Simulation summary

* Ta₂NbC₃ (P-3m1): DFT-PBEsol K0 337 GPa
* LuTiN₂ (P4/mmm): MACE-MPA-0 (machine-learned potential) K0 233 GPa